Calculated properties

Nb2HfO6 (P42/mnm), neutral Nb vacancy, 36-atom cell, from the pure elements by WC (remark: doubtful: it includes the strain energy of another functional's geometry) -> E_f 2.20 eV
AuPdSn8 (C222) by MACE-MPA-0 (machine-learned potential) (remark: without LO-TO splitting) -> maximum zone-center phonon frequency (no LO-TO splitting) 138 cm⁻¹
CSTa2 (11-20) surface (R-3m), 4.9 Å film by GGA-PBE -> density of states within about 0.2 eV of the Fermi energy 0.519 states/eV per atom
CHfNTi (P4/mmm) by GGA-PBE -> density of states within about 0.2 eV of the Fermi energy 0.302 states/eV per atom, mean carrier speed at the Fermi energy 6.572 10⁵ m/s, Hill-averaged shear modulus GH 197.1 GPa, Young's modulus E in the Hill approximation 471.0 GPa, stiffness matrix element C11 492.9 GPa, stiffness matrix element C12 134.7 GPa
As2S3 (arsenic trisulfide) (P21/c) by PBE+D3 -> calculated smallest direct gap 1.708 eV [measured: As2S3 (phase not stated): smallest direct gap 2.9 eV (single crystal, 10 K, strong direct-transition edge, optical absorption)]
Ag2Cr3Se4S2Te (P3) by rev-vdW-DF2 -> density of states within about 0.4 eV of the Fermi energy 0.462 states/eV per atom, spin polarization near EF 68.97 %, largest atomic spin magnetic moment 0.736 μ_B
GaAlN2 (P3m1), Zn substituting for Al (site 2 of 3), 8.33% Zn by r²SCAN (remark: doubtful: the moment doesn't fit the electron count, so bands are partly filled on this k-mesh) -> net spin magnetisation per cell 0.750 μ_B, largest atomic spin magnetic moment 0.163 μ_B
HfS2Se2Ti (Pm) by LDA (remark: doubtful) -> density of states within about 0.4 eV of the Fermi energy 0.194 states/eV per atom
Li2ZnGeO4 (lithium zinc germanate) (C2/m) by GGA-PBEsol (remark: without LO-TO splitting) -> maximum zone-center phonon frequency (no LO-TO splitting) 598 cm⁻¹
Ga4Se3S (P3m1), neutral Se vacancy (site 1 of 3), 32-atom cell, from the pure elements by MACE-MPA-0+D3(BJ) (machine-learned potential) -> E_f 2.88 eV
S4Se2Sn3, sulfur-site phosphorus (site 2 of 4) in a sheet, 1 in 12 by GGA-PBEsol -> energy of substitution 2.08 eV
Al4CdO8Zn (F-43m), neutral missing aluminum atom, 28-atom cell by LDA (remark: doubtful) -> net spin magnetisation per cell 3 μ_B